First-principles data

tetragonal Ti3Pt4 (I4/mmm) by r²SCAN → DOS within ~0.2 eV of EF 0.677 states/eV per atom
cubic Rb2CuTlF6 (Fm-3m) by PBEsol+U+SOC → DOS within ~0.2 eV of EF 0.306 states/eV per atom, largest local magnetic moment (spin contribution) 0.464 μB, largest orbital moment magnitude on any atom 0.065 μB
tetragonal SrMoAsO2 (P4/mmm) by LDA → DOS within ~0.2 eV of EF 0.365 states/eV per atom
monoclinic Ti5Mg2 (C2/m), +2.25% uniaxial strain along [010] by optB88-vdW → DOS within ~0.2 eV of EF 1.379 states/eV per atom
hexagonal MoCo3 (P-6m2) by PBEsol+SOC → DOS within ~0.2 eV of EF 1.111 states/eV per atom, largest local magnetic moment (spin contribution) 1.603 μB, largest orbital moment magnitude on any atom 0.085 μB
UCr2 (Imma) by HSE → DOS within ~0.2 eV of EF 0.996 states/eV per atom
rhombohedral Ti2V2C3 (R3m), -2% biaxial strain in the (0001) plane by rev-vdW-DF2 → DOS within ~0.2 eV of EF 0.473 states/eV per atom
tetragonal In2Au2Sn3 (I4/mmm) by r²SCAN → DOS within ~0.2 eV of EF 0.394 states/eV per atom
rhombohedral Hf5C4O (R-3m), -3% uniaxial strain along [11-20], other dimensions held by SOGGA → DOS within ~0.2 eV of EF 0.272 states/eV per atom
monoclinic MoIrAu (P2_1/m), on the lattice of MoIrNi by LDA → DOS within ~0.2 eV of EF 0.565 states/eV per atom
tetragonal CaCdZnSi2 (I-4m2) by SCAN → DOS within ~0.2 eV of EF 0.228 states/eV per atom
rhombohedral GaCoF6 (R-3), at 2.5 GPa by r²SCAN → DOS within ~0.2 eV of EF 0.638 states/eV per atom, spin polarization around the Fermi energy -100 %, largest local magnetic moment (spin contribution) 3.244 μB
trigonal LaAuCdAs2 (P3m1) by LDA (VWN) → DOS within ~0.2 eV of EF 0.052 states/eV per atom
tetragonal LaOs2In2B (P4/mmm) by LAK → DOS within ~0.2 eV of EF 0.321 states/eV per atom
tetragonal Mg4CuGa (I422) by r²SCAN → DOS within ~0.2 eV of EF 0.341 states/eV per atom
monoclinic Pt3Si (C2/m), -3% biaxial strain in the (100) plane by GGA-PBEsol → DOS within ~0.2 eV of EF 0.300 states/eV per atom, strain-induced change in total energy 26.64 meV per atom, average in-plane stress (tensile positive) -8.693 GPa
monoclinic Ga3Al2N4As (Cm) by GGA-PBEsol → DOS within ~0.2 eV of EF 0.049 states/eV per atom
monoclinic AgAu3In (C2/c) by HSE → DOS within ~0.2 eV of EF 0.251 states/eV per atom
cubic ReFe2Al (F-43m) by r2SCAN-L → DOS within ~0.2 eV of EF 1.077 states/eV per atom, average band velocity magnitude at EF 2.250 10⁵ m/s, spin polarization around the Fermi energy 21.43 %, largest local magnetic moment (spin contribution) 2.098 μB
hexagonal ScPdNiGa (P6_3mc) by HSE → DOS within ~0.2 eV of EF 0.524 states/eV per atom
orthorhombic Mo2AlCo5 (Amm2) by HSE → DOS within ~0.2 eV of EF 0.363 states/eV per atom, spin polarization around the Fermi energy 5.68 %, largest local magnetic moment (spin contribution) 1.961 μB
MnPtCu2 (P4/mmm), at 10 GPa by HSE → DOS within ~0.2 eV of EF 0.152 states/eV per atom, spin polarization around the Fermi energy -7.99 %, largest local magnetic moment (spin contribution) 4.284 μB
trigonal Co3Pd2Fe3 (P3m1) by LDA (remark: doubtful) → DOS within ~0.2 eV of EF 1.540 states/eV per atom, spin polarization around the Fermi energy 8.81 %, largest local magnetic moment (spin contribution) 2.111 μB, E_MCA (positive: easy axis, negative: easy plane) -0.002 meV per atom, magnetocrystalline anisotropy energy density (positive for an easy axis) -0.032 MJ/m³, atomic orbital magnetic moment (most magnetic element) 0.054 μB
tetragonal Ca2VO4 (I4/mmm) by r²SCAN → DOS within ~0.2 eV of EF 0.271 states/eV per atom, spin polarization around the Fermi energy 93.05 %, G_VRH 87.99 GPa, Young's modulus (Voigt–Reuss–Hill average) 223.8 GPa, elastic stiffness c11 302.1 GPa, elastic stiffness c12 78.86 GPa
trigonal ZnHg2SSe2 (P3m1), at 1.5 GPa by GGA-PBEsol → DOS within ~0.2 eV of EF 0.418 states/eV per atom
V3Co (Pm-3n), -2% uniaxial strain along [001] by r²SCAN → DOS within ~0.2 eV of EF 0.648 states/eV per atom, strain-induced change in total energy 6.193 meV per atom, uniaxial tensile stress (negative in compression) -8.129 GPa
orthorhombic VCr2InB4 (Pmmm) by MS1 → DOS within ~0.2 eV of EF 0.482 states/eV per atom
tetragonal Ru8Si (I4/mmm), +2.4% uniaxial strain along [110] by r²SCAN → DOS within ~0.2 eV of EF 0.910 states/eV per atom, strain-induced change in total energy 7.521 meV per atom, uniaxial tensile stress (negative in compression) 7.374 GPa
tetragonal Ta2Co (I4/mcm), +2% biaxial strain in the (110) plane, other dimensions held by GGA-PBEsol (remark: doubtful: the average over energy may be far from the value at the Fermi level itself, and can even change the other way) → DOS within ~0.2 eV of EF 0.890 states/eV per atom
alpha-Hf by r²SCAN → DOS within ~0.2 eV of EF 0.662 states/eV per atom, average band velocity magnitude at EF 4.639 10⁵ m/s, structural energy difference relative to the R-3m form -36.10 meV per atom
rhombohedral Nb3Mo3PbGe (R3) by r2SCAN+rVV10 → DOS within ~0.2 eV of EF 0.417 states/eV per atom
tetragonal Nb8Re (I4/mmm) by AM05 → DOS within ~0.2 eV of EF 1.158 states/eV per atom